First-principles data

r2SCAN+rVV10 predicts that hexafluoroacetylacetone (enol) adsorbed on Ru(0001), with a quarter layer of O in hcp hollows (2×2) (intact molecule, surface coverage 0.99 nm^-2) has a net charge of the adsorbed species by Bader partitioning of -0.68 e and a ΔΦ of 0.11 eV.